DFT results

SevenNet-l3i5 (machine-learned potential) gives Ni2SnO4 (Fd-3m) (remark: not the ground state) a lowest zone-centre optic mode frequency (negative when imaginary) of 120.8 1/cm.